| Formula | Case | Functional | Remark | As–Cl bond distance prior to dissociation [Å] |
|---|---|---|---|---|
| otherwise clean AlAs(001)-c(4×4)β | reaction Cl* → Cl(g) (desorption of a radical) at a surface As atom, a neighbouring As bears nothing, the dimer is the middle one of its block, 1.28 nm² cell | r2SCAN+rVV10 | includes a rearrangement of the surface; the surface rearranged as it relaxed | 2.22 |